formula  symmetry  system  functional  remark  result
monoclinic Sr2CaZn9(1 0 0)  C2/m  4.5 Å thick  HSE  doubtful: it includes the strain energy of another functional's geometry  surface formation energy 0.66 J/m²
tetragonal BaCuBiAs  P4/nmm  Va_Bi^× center, 32-atom simulation cell  GGA-PBEsol  -  DOS near EF (about ±0.4 eV) 0.575 states/eV per atom
orthorhombic RbAu2PSe4(0 1 0)  I222  4.0 Å thick  HISS  -  calculated band gap 3.32 eV
tetragonal Hf5Si4  P4_12_12  -  HSE  -  DOS near EF (about ±0.4 eV) 0.405 states/eV per atom
cubic Cu7Zn  Fm-3m  -  r²SCAN  -  lattice parameter a 7.201 Å
monoclinic MnAu8Cu2(1 1 0)  C2/m  7.7 Å thick  r²SCAN  -  surface formation energy 1.24 J/m²
trigonal WVS3Se  P3m1  Va_V^× center (next to 3 S and 3 Se), 36-atom simulation cell  PBEsol+DMFT  -  largest persistent d-electron local moment in the paramagnet 0.501 Bohr magnetons; highest instantaneous on-site magnetic moment of the d electrons 1.813 Bohr magnetons
monoclinic Sc2Sb2Se3Te3  Cm  -  vdW-DF3-opt1  -  calculated lowest direct band-gap energy E_dir 0.622 eV
tetragonal digallium pentatelluride  I4/m  In_Ga center, 1 of 8 replaced  HSE  -  substitution energy 0.05 eV
orthorhombic Ti3FeN(1 1 0)  Cmcm  8.6 Å thick  r²SCAN  -  mean NN distance 2.064 Å; slab thickness d between the centres of the outermost atoms 7.462 Å; shortest nearest-neighbor distance 1.948 Å
cubic Fe2AlGe  Fm-3m  Sb_Ge center, 1 of 8 replaced  r2SCAN+rVV10  doubtful  net magnetic moment of the simulation cell (spin only) 0.962 Bohr magnetons
monoclinic Ca2Pd6Sb(1 0 0)  C2/m  9.5 Å thick  DFT-LDA  -  DOS near EF (about ±0.2 eV) 0.453 states/eV per atom
chalcopyrite BeGeAs2  -  -  PET-MAD-S 1.6 (machine-learned potential)  -  ΔEf -0.24 eV/atom
Ga7AlSb8  Amm2  Zn substituting for Ga (site 3 of 4), 1 in 14  r²SCAN  doubtful  substitution energy 0.33 eV
tetragonal PbTe3  P4/nmm  Bi_Pb center, 1 of 8 replaced  DFT-LDA  -  DOS near EF (about ±0.4 eV) 0.448 states/eV per atom
NbV2Ga2  C2/m  (001) surface, 14.5 Å film  PET-OMat-S (machine-learned potential)  -  surface formation energy 2.24 J/m²
trigonal Ir2InO6  P-31m  -  HSE  -  maximum atom-resolved spin moment 0.769 Bohr magnetons
trigonal HfMoN  P3m1  Va_N^× center, 27-atom simulation cell  DFT-LDA  -  DOS near EF (about ±0.4 eV) 0.437 states/eV per atom
K2CdAsH  P21/m  Ga substituting for Cd, 1 in 8  DFT-LDA  doubtful: it includes the strain energy of another functional's geometry  substitution energy 0.53 eV
orthorhombic WMo3Cu2Al10  Cmmm  Va_Cu^× center, 32-atom cell, chemical potentials of the pure elements  GGA-PBEsol  -  ΔEf 1.53 eV
orthorhombic Sr2ZnPBi  Cmc2_1  -  SevenNet-l3i5 (machine-learned potential)  -  ΔEf -0.83 eV/atom
tetragonal Ga2AlPSb2  I-4m2  Ga_Sb^× center, 30-atom simulation cell  HSE  doubtful  net magnetic moment of the simulation cell (spin only) 0.250 Bohr magnetons; maximum atom-resolved spin moment 0.040 Bohr magnetons
rhombohedral CaLaFe2O6  R32  La_Ca^× center, 40-atom cell, chemical potentials of the pure elements  BEEF-vdW  doubtful: it includes the strain energy of another functional's geometry  ΔEf -1.86 eV
monoclinic MgCdZnS3  Cm  Ga_Cd center, 16.7% Ga substitution  r2SCAN+D3(BJ)-ATM  doubtful: the moment doesn't fit the electron count, so bands are partly filled on this k-mesh  net magnetic moment of the simulation cell (spin only) 0.889 Bohr magnetons; maximum atom-resolved spin moment 0.240 Bohr magnetons